Simulation summary

Within SevenNet-l3i5 (machine-learned potential), ordered CdSnS1.5Se0.5 in Cm (remark: without LO-TO splitting) is found to have a highest-frequency Γ mode without LO–TO splitting of 265 cm⁻¹.

BrNTi in R-3m (uniaxial ε_[11-20] = -3%, ε_⊥ = 0) was studied in MACE-MPA-0+D3(BJ) (machine-learned potential), where its softest optical mode frequency at q = 0 (negative if unstable) equals 66.65 cm⁻¹.